Calculated properties

With BEEF-vdW, we obtain for La₂Au₄Ag₃ [Fmmm] an electronic DOS in a window of about ±0.2 eV centered on the Fermi energy of 0.540 states/eV per atom. Calculations on the (100) face of Fe₃Ni₂ [Pmna] (8.0 Å slab) with HSE06 hybrid DFT (remark: doubtful: the cells may be in different spin or electronic states, so their differences needn't come from the stated change) yield a work function Φ of 4.6 eV. With DFT (PBEsol), we obtain for Mo₂Co₃RhCu₂ [C222] (remark: doubtful: it relaxed to a cell whose proportions differ from the given one's by over 8%) a V/N of 12 Å^3/atom. Calculations on NiSn2 [Fm-3m] with SevenNet-l3i5 (machine-learned potential) yield a polycrystalline longitudinal elastic wave velocity v_l of 3.575 km s⁻¹, a polycrystalline shear wave velocity of 1.513 km s⁻¹ and a θ_D^el of 184.8 K. Calculations on V₄Ni₃ [P6/mmm] with MACE-MPA-0 (machine-learned potential) yield a V/N of 12 Å^3/atom. With r²SCAN+rVV10, we obtain for CaTi2O4-type magnesium aluminate a calculated maximum gap around the Fermi energy of 6.189 eV and a calculated energy of the lowest unoccupied state relative to the highest occupied state of 6.189 eV. With r²SCAN+SOC, we obtain for Ca₃AuIn₃Ge₂ [P-62m] an electronic DOS in a window of about ±0.2 eV centered on the Fermi energy of 0.182 states/eV per atom. Calculations on a thin (100)-oriented layer of Sc₂Zn₂Sn (thickness: approx. 10 Å, indexing: ordered cell, substitution: Lu for outermost Sc) with DFT (PBEsol) yield an electronic DOS in a window of about ±0.2 eV centered on the Fermi energy of 0.647 states/eV per atom. Calculations on Zr₄Ir₄Si₃Ge [Pm] with DFT (PBEsol) yield an electronic DOS in a window of about ±0.4 eV centered on the Fermi energy of 0.536 states/eV per atom, a G_VRH of 113.7 GPa, a modulus of elasticity (Hill average) of 289.7 GPa, a highest Gamma-point phonon wavenumber of the calculated cell of 399.8 cm^-1, a ΔH_mix relative to ZrIrGe (Pnma) and ZrIrSi (Pnma) of -1.646 meV per atom and a Poisson's ratio (Voigt–Reuss–Hill average) of 0.274. Calculations on Pd6Cu2Ge [P-62m] with MACE-MPA-0 (machine-learned potential) yield a c44 of 52.86 GPa, a Poisson's ratio (Voigt–Reuss–Hill average) of 0.372, a polycrystalline longitudinal elastic wave velocity v_l of 4.327 km s⁻¹, a polycrystalline shear wave velocity of 1.956 km s⁻¹ and a θ_D^el of 268.3 K. With r²SCAN+rVV10, we obtain for a neutral cesium-site vacancy (V_Cs) in CsCu₃S₂ [P-3m1] (vs. pure elements, 36 atoms/cell) a ΔE_f of 3.7 eV. With HLE16, we obtain for the (010) face of Ca₂NiWO₆ [P2₁/c] (11.0 Å slab) a largest single-site spin moment (m_max) of 1.491 μB. Calculations on a neutral tungsten-on-niobium antisite (W_Nb) in TaNbW₂C₃ [R3m] (vs. pure elements, 28 atoms/cell) with r2SCAN meta-GGA yield a ΔE_f of 1.0 eV. With r2SCAN meta-GGA, we obtain for a neutral gallium-on-antimony antisite (Ga_Sb) (next to 6 Ga) in In₂Ga₂PSb₃ [R-3m] (32-atom supercell) an electronic DOS in a window of about ±0.4 eV centered on the Fermi energy of 0.425 states/eV per atom. With rMS-RPBEl, we obtain for a thin (100)-oriented layer of Ta₄Ga₂C (thickness: approx. 7 Å, indexing: ordered cell, substitution: Zr for outermost Ta) a work function Φ of 3.7 eV. Calculations on the (010) surface of MoInO4 [Cmmm] (10.2 Å film) with HSE06 hybrid DFT (remark: doubtful: it includes the strain energy of another functional's geometry) yield an E_surf of 0.8 J m-2.